Computed values

regular Hf atom (as a self-trapping site) near the interface of amorphous HfO2 on amorphous SiO2, 1.7 Å from interface 1 in a-HfO₂, coordinated by 6 O; hybrid DFT (HSE06) (remark: one site in one model); net spin magnetic moment in charge state -1: 1 μB; maximum Hirshfeld spin moment on a single atom (Hf), charge state -1: 0.42 μB